Computed values

Task: estimate the the Boltzmann equation for a metal (on r2SCAN's electron-phonon coupling, with PBEsol's spin-orbit correction) result for Sb5Sc6Te (C2/m).
Answer: electron mean free path λ at room temperature (r2SCAN, with any SOC correction) 16.9 nm, resistivity due to phonon scattering at room temperature, calculated with the r2SCAN functional and any correction for spin-orbit interaction 19.42 μΩ·cm, r2SCAN resistivity of a square wire of width 8 nm at room temperature, including any spin-orbit correction 61.6 μΩ·cm, τ_Drude (300 K, r2SCAN, SOC-corrected where applicable) 26.7 fs, ratio of the largest to the smallest principal resistivity 1.02 and ρph(300 K) along the most conductive axis 19.18 μΩ·cm

Q: What does the Boltzmann equation for a metal (on r2SCAN's electron-phonon coupling, with PBEsol's spin-orbit correction) give for NiSi3Th2 (P-6m2)?
A: The electron mean free path λ at room temperature (r2SCAN, with any SOC correction) is 14.7 nm, the resistivity due to phonon scattering at room temperature, calculated with the r2SCAN functional and any correction for spin-orbit interaction is 22.54 μΩ·cm, the r2SCAN resistivity of a square wire of width 8 nm at room temperature, including any spin-orbit correction is 44.1 μΩ·cm, the τ_Drude (300 K, r2SCAN, SOC-corrected where applicable) is 24.4 fs, the resistivity anisotropy ρ_max/ρ_min (r2SCAN, with any spin-orbit correction) is 2.83 and the electrical resistivity due to phonon scattering at room temperature in the direction of highest conductivity (r²SCAN plus any spin-orbit coupling correction) is 17.68 μΩ·cm.

Q: What does phonons alone in r2SCAN, at 300 K give for CuRh3Zn4 (I4/mmm)?
A: The electron mean free path λ at room temperature (r2SCAN, with any SOC correction) is 26.6 nm and the resistivity due to phonon scattering at room temperature, calculated with the r2SCAN functional and any correction for spin-orbit interaction is 5.17 μΩ·cm.

Task: estimate the the Boltzmann equation for a metal (on r2SCAN's electron-phonon coupling, with PBEsol's spin-orbit correction) result for Al3Hf4 (P6/mmm).
Answer: electron mean free path λ at room temperature (r2SCAN, with any SOC correction) 11.8 nm, resistivity due to phonon scattering at room temperature, calculated with the r2SCAN functional and any correction for spin-orbit interaction 22.06 μΩ·cm, r2SCAN resistivity of a square wire of width 8 nm at room temperature, including any spin-orbit correction 18.3 μΩ·cm, τ_Drude (300 K, r2SCAN, SOC-corrected where applicable) 19.3 fs, resistivity anisotropy ρ_max/ρ_min (r2SCAN, with any spin-orbit correction) 2.71 and electrical resistivity due to phonon scattering at room temperature in the direction of highest conductivity (r²SCAN plus any spin-orbit coupling correction) 12.79 μΩ·cm

Q: What does the Boltzmann equation for a metal (on r2SCAN's electron-phonon coupling, with PBEsol's spin-orbit correction) give for PbSSc3 (Cmcm)?
A: The electron mean free path λ at room temperature (r2SCAN, with any SOC correction) is 2.6 nm, the resistivity due to phonon scattering at room temperature, calculated with the r2SCAN functional and any correction for spin-orbit interaction is 87.46 μΩ·cm, the r2SCAN resistivity of a square wire of width 8 nm at room temperature, including any spin-orbit correction is 55.8 μΩ·cm, the τ_Drude (300 K, r2SCAN, SOC-corrected where applicable) is 7.0 fs, the ratio of the largest to the smallest principal resistivity is 3.86 and the ρph(300 K) along the most conductive axis is 49.39 μΩ·cm.

Task: estimate the phonons alone in r2SCAN, at 300 K result for Mg2PdSr (Cmcm).
Answer: electron mean free path λ at room temperature (r2SCAN, with any SOC correction) 11.1 nm and resistivity due to phonon scattering at room temperature, calculated with the r2SCAN functional and any correction for spin-orbit interaction 16.76 μΩ·cm

Task: estimate the the Boltzmann equation for a metal (on r2SCAN's electron-phonon coupling, with PBEsol's spin-orbit correction) result for Heusler AlCu2Hf.
Answer: electron mean free path λ at room temperature (r2SCAN, with any SOC correction) 9.1 nm, resistivity due to phonon scattering at room temperature, calculated with the r2SCAN functional and any correction for spin-orbit interaction 13.11 μΩ·cm, r2SCAN resistivity of a square wire of width 8 nm at room temperature, including any spin-orbit correction 22.8 μΩ·cm, τ_Drude (300 K, r2SCAN, SOC-corrected where applicable) 11.1 fs, resistivity anisotropy ρ_max/ρ_min (r2SCAN, with any spin-orbit correction) 1.00 and electrical resistivity due to phonon scattering at room temperature in the direction of highest conductivity (r²SCAN plus any spin-orbit coupling correction) 13.11 μΩ·cm

Task: estimate the the Boltzmann equation for a metal (on r2SCAN's electron-phonon coupling, with PBEsol's spin-orbit correction) result for OPb3Zr5 (P6_3/mcm).
Answer: electron mean free path λ at room temperature (r2SCAN, with any SOC correction) 2.6 nm, resistivity due to phonon scattering at room temperature, calculated with the r2SCAN functional and any correction for spin-orbit interaction 103.92 μΩ·cm, r2SCAN resistivity of a square wire of width 8 nm at room temperature, including any spin-orbit correction 52.0 μΩ·cm, τ_Drude (300 K, r2SCAN, SOC-corrected where applicable) 6.4 fs, ratio of the largest to the smallest principal resistivity 5.77 and ρph(300 K) along the most conductive axis 46.64 μΩ·cm

Task: estimate the phonons alone in r2SCAN, at 300 K result for Ca4Ga3Si (Pmm2).
Answer: electron mean free path λ at room temperature (r2SCAN, with any SOC correction) 5.3 nm and resistivity due to phonon scattering at room temperature, calculated with the r2SCAN functional and any correction for spin-orbit interaction 47.79 μΩ·cm

Task: estimate the the Boltzmann equation for a metal (on r2SCAN's electron-phonon coupling, with PBEsol's spin-orbit correction) result for Sc2HgN (Cmcm).
Answer: electron mean free path λ at room temperature (r2SCAN, with any SOC correction) 4.9 nm, resistivity due to phonon scattering at room temperature, calculated with the r2SCAN functional and any correction for spin-orbit interaction 52.67 μΩ·cm, r2SCAN resistivity of a square wire of width 8 nm at room temperature, including any spin-orbit correction 29.3 μΩ·cm, τ_Drude (300 K, r2SCAN, SOC-corrected where applicable) 13.7 fs, ratio of the largest to the smallest principal resistivity 10.39 and ρph(300 K) along the most conductive axis 23.44 μΩ·cm

Task: estimate the phonons alone in r2SCAN, at 300 K result for Nb2B3 (Cmcm).
Answer: electron mean free path λ at room temperature (r2SCAN, with any SOC correction) 9.8 nm and resistivity due to phonon scattering at room temperature, calculated with the r2SCAN functional and any correction for spin-orbit interaction 11.90 μΩ·cm

Q: What does phonons alone in r2SCAN, at 300 K give for RhZn4 (I4/m)?
A: The electron mean free path λ at room temperature (r2SCAN, with any SOC correction) is 7.5 nm and the resistivity due to phonon scattering at room temperature, calculated with the r2SCAN functional and any correction for spin-orbit interaction is 16.12 μΩ·cm.

Q: What does the Boltzmann equation for a metal (on r2SCAN's electron-phonon coupling, with PBEsol's spin-orbit correction) give for CdLi3Tl2 (P4/mmm)?
A: The electron mean free path λ at room temperature (r2SCAN, with any SOC correction) is 6.4 nm, the resistivity due to phonon scattering at room temperature, calculated with the r2SCAN functional and any correction for spin-orbit interaction is 19.50 μΩ·cm, the r2SCAN resistivity of a square wire of width 8 nm at room temperature, including any spin-orbit correction is 25.9 μΩ·cm, the τ_Drude (300 K, r2SCAN, SOC-corrected where applicable) is 5.2 fs, the ratio of the largest to the smallest principal resistivity is 1.08 and the ρph(300 K) along the most conductive axis is 19.03 μΩ·cm.

Task: estimate the the Boltzmann equation for a metal (on r2SCAN's electron-phonon coupling, with PBEsol's spin-orbit correction) result for NPbTi3 (Cmcm).
Answer: electron mean free path λ at room temperature (r2SCAN, with any SOC correction) 3.2 nm, resistivity due to phonon scattering at room temperature, calculated with the r2SCAN functional and any correction for spin-orbit interaction 60.25 μΩ·cm, r2SCAN resistivity of a square wire of width 8 nm at room temperature, including any spin-orbit correction 33.4 μΩ·cm, τ_Drude (300 K, r2SCAN, SOC-corrected where applicable) 10.0 fs, ratio of the largest to the smallest principal resistivity 6.33 and ρph(300 K) along the most conductive axis 28.01 μΩ·cm

Task: estimate the phonons alone in r2SCAN, at 300 K result for ordered ZrGe0.5Si1.5 (Pmmn).
Answer: electron mean free path λ at room temperature (r2SCAN, with any SOC correction) 14.1 nm and resistivity due to phonon scattering at room temperature, calculated with the r2SCAN functional and any correction for spin-orbit interaction 18.75 μΩ·cm

Q: What does phonons alone in r2SCAN, at 300 K give for Al2C2NbTi3 (P3m1)?
A: The electron mean free path λ at room temperature (r2SCAN, with any SOC correction) is 11.7 nm and the intrinsic (phonon-limited) resistivity ρ at room temperature is 20.29 μΩ·cm.

Task: estimate the the Boltzmann equation for a metal (on r2SCAN's electron-phonon coupling, with PBEsol's spin-orbit correction) result for ordered Hf0.25Ti0.75N (Cmmm).
Answer: electron mean free path λ at room temperature (r2SCAN, with any SOC correction) 3.2 nm, resistivity due to phonon scattering at room temperature, calculated with the r2SCAN functional and any correction for spin-orbit interaction 23.17 μΩ·cm, r2SCAN resistivity of a square wire of width 8 nm at room temperature, including any spin-orbit correction 27.3 μΩ·cm, electron momentum relaxation time at room temperature (Drude model) 4.39 fs, resistivity anisotropy ρ_max/ρ_min (r2SCAN, with any spin-orbit correction) 1.11 and electrical resistivity due to phonon scattering at room temperature in the direction of highest conductivity (r²SCAN plus any spin-orbit coupling correction) 22.32 μΩ·cm

Q: What does phonons alone in r2SCAN, at 300 K give for OSc4Y (Cmcm)?
A: The electron mean free path λ at room temperature (r2SCAN, with any SOC correction) is 2.2 nm and the intrinsic (phonon-limited) resistivity ρ at room temperature is 113.17 μΩ·cm.

Task: estimate the phonons alone in r2SCAN, at 300 K result for Nb3S2 (I4/mmm) (remark: relaxed again to a c axis 8% longer than its try's).
Answer: electron mean free path λ at room temperature (r2SCAN, with any SOC correction) 5.5 nm and intrinsic (phonon-limited) resistivity ρ at room temperature 32.33 μΩ·cm

Task: estimate the phonons alone in r2SCAN, at 300 K result for PPd5Zn (P4/mmm).
Answer: electron mean free path λ at room temperature (r2SCAN, with any SOC correction) 13.7 nm and intrinsic (phonon-limited) resistivity ρ at room temperature 12.21 μΩ·cm

Task: estimate the phonons alone in r2SCAN, at 300 K result for MgZr3Pd12 (P4/mmm).
Answer: electron mean free path λ at room temperature (r2SCAN, with any SOC correction) 25.8 nm and resistivity due to phonon scattering at room temperature, calculated with the r2SCAN functional and any correction for spin-orbit interaction 11.28 μΩ·cm

Task: estimate the phonons alone in r2SCAN, at 300 K result for La3GaO (Pm-3m).
Answer: electron mean free path λ at room temperature (r2SCAN, with any SOC correction) 6.3 nm and intrinsic (phonon-limited) resistivity ρ at room temperature 29.34 μΩ·cm

Task: estimate the phonons alone in r2SCAN, at 300 K result for Sc6As5Se (C2/m).
Answer: electron mean free path λ at room temperature (r2SCAN, with any SOC correction) 18.8 nm and resistivity due to phonon scattering at room temperature, calculated with the r2SCAN functional and any correction for spin-orbit interaction 16.17 μΩ·cm

Task: estimate the the Boltzmann equation for a metal (on r2SCAN's electron-phonon coupling, with PBEsol's spin-orbit correction) result for SbTa3 (Pm-3n).
Answer: electron mean free path λ at room temperature (r2SCAN, with any SOC correction) 5.0 nm, resistivity due to phonon scattering at room temperature, calculated with the r2SCAN functional and any correction for spin-orbit interaction 100.42 μΩ·cm, r2SCAN resistivity of a square wire of width 8 nm at room temperature, including any spin-orbit correction 135.0 μΩ·cm, τ_Drude (300 K, r2SCAN, SOC-corrected where applicable) 14.1 fs, resistivity anisotropy ρ_max/ρ_min (r2SCAN, with any spin-orbit correction) 1.00 and electrical resistivity due to phonon scattering at room temperature in the direction of highest conductivity (r²SCAN plus any spin-orbit coupling correction) 100.42 μΩ·cm

Experiment gives Ru (P63/mmc) a resistivity of 7.64 μΩ cm (293 K).
Q: What does phonons alone in r2SCAN, at 300 K give for hexagonal close-packed Ru?
A: The electron mean free path λ at room temperature (r2SCAN, with any SOC correction) is 8.7 nm and the intrinsic (phonon-limited) resistivity ρ at room temperature is 6.44 μΩ·cm.

Task: estimate the the Boltzmann equation for a metal (on r2SCAN's electron-phonon coupling, with PBEsol's spin-orbit correction) result for AuSb (Fm-3m).
Answer: electron mean free path λ at room temperature (r2SCAN, with any SOC correction) 6.4 nm, resistivity due to phonon scattering at room temperature, calculated with the r2SCAN functional and any correction for spin-orbit interaction 12.26 μΩ·cm, r2SCAN resistivity of a square wire of width 8 nm at room temperature, including any spin-orbit correction 17.8 μΩ·cm, electron momentum relaxation time at room temperature (Drude model) 4.3 fs, resistivity anisotropy ρ_max/ρ_min (r2SCAN, with any spin-orbit correction) 1.00 and electrical resistivity due to phonon scattering at room temperature in the direction of highest conductivity (r²SCAN plus any spin-orbit coupling correction) 12.26 μΩ·cm

Q: What does phonons alone in r2SCAN, at 300 K give for Zr3TiN4 (R-3m)?
A: The electron mean free path λ at room temperature (r2SCAN, with any SOC correction) is 4.0 nm and the resistivity due to phonon scattering at room temperature, calculated with the r2SCAN functional and any correction for spin-orbit interaction is 21.77 μΩ·cm.

Task: estimate the phonons alone in r2SCAN, at 300 K result for Li8Mg (I4/mmm).
Answer: electron mean free path λ at room temperature (r2SCAN, with any SOC correction) 10.1 nm and resistivity due to phonon scattering at room temperature, calculated with the r2SCAN functional and any correction for spin-orbit interaction 12.35 μΩ·cm

Q: What does phonons alone in r2SCAN, at 300 K give for CTi2 (Fd-3m)?
A: The electron mean free path λ at room temperature (r2SCAN, with any SOC correction) is 9.5 nm and the intrinsic (phonon-limited) resistivity ρ at room temperature is 27.23 μΩ·cm.

Q: What does the Boltzmann equation for a metal (on r2SCAN's electron-phonon coupling, with PBEsol's spin-orbit correction) give for PdTh2 (I4/mcm)?
A: The electron mean free path λ at room temperature (r2SCAN, with any SOC correction) is 2.8 nm, the intrinsic (phonon-limited) resistivity ρ at room temperature is 64.44 μΩ·cm, the r2SCAN resistivity of a square wire of width 8 nm at room temperature, including any spin-orbit correction is 89.0 μΩ·cm, the τ_Drude (300 K, r2SCAN, SOC-corrected where applicable) is 6.7 fs, the resistivity anisotropy ρ_max/ρ_min (r2SCAN, with any spin-orbit correction) is 1.11 and the electrical resistivity due to phonon scattering at room temperature in the direction of highest conductivity (r²SCAN plus any spin-orbit coupling correction) is 62.31 μΩ·cm.

Task: estimate the phonons alone in r2SCAN, at 300 K result for N5ScZr4 (I4/m).
Answer: electron mean free path λ at room temperature (r2SCAN, with any SOC correction) 6.1 nm and resistivity due to phonon scattering at room temperature, calculated with the r2SCAN functional and any correction for spin-orbit interaction 15.19 μΩ·cm

Q: What does the Boltzmann equation for a metal (on r2SCAN's electron-phonon coupling, with PBEsol's spin-orbit correction) give for OsB (P-6m2)?
A: The electron mean free path λ at room temperature (r2SCAN, with any SOC correction) is 13.4 nm, the resistivity due to phonon scattering at room temperature, calculated with the r2SCAN functional and any correction for spin-orbit interaction is 7.98 μΩ·cm, the r2SCAN resistivity of a square wire of width 8 nm at room temperature, including any spin-orbit correction is 13.9 μΩ·cm, the τ_Drude (300 K, r2SCAN, SOC-corrected where applicable) is 14.5 fs, the ratio of the largest to the smallest principal resistivity is 1.95 and the ρph(300 K) along the most conductive axis is 6.68 μΩ·cm.